Simulation summary

* Bi₂MgO₆ (P3̄1m, No. 162): PET-OMat-S (machine-learned potential) atomic volume 13.6 Å³ per atom
* Bi₂CuSn (I4̄2d, No. 122): PET-OMAD-S (machine-learned potential) atomic volume 31.9 Å³ per atom
* InLuSr₂Te₄ (P2/m, No. 10), 1 GPa: DFT-r2SCAN atomic volume 34.1 Å³ per atom
* SnIBr2 (C2/m): r2SCAN+D3(BJ) atomic volume 42.9 Å³ per atom
* PbNiO3 (Pm-3m): MACE-MPA-0 (machine-learned potential) atomic volume 11.8 Å³ per atom
* Cr₂Ir₃ (I4/mmm, No. 139): DFT-PBEsol atomic volume 13.0 Å³ per atom
* Au₃GaSr (P4/nmm, No. 129): DFT-PBEsol atomic volume 21.6 Å³ per atom
* FeO₆Pb₂Ta (P4/mmm, No. 123): MS2 (remark: not the ground state; doubtful: the run may have ended in a false, metastable or unconverged electronic or spin state) atomic volume 12.3 Å³ per atom
* Hg6S3SeTe2 (Cm): Stillinger-Weber (force field) atomic volume 28.2 Å³ per atom
* CrMn₂S₆Sn (R3, No. 146): DFT-r2SCAN atomic volume 19.2 Å³ per atom
* Pd3Ni13 (P-6m2), at 2.5 GPa: PET-OMat-S (machine-learned potential) atomic volume 11.6 Å³ per atom
* MgSe₆Sn₅ (C2/m, No. 12): DFT-HSE06 atomic volume 26.4 Å³ per atom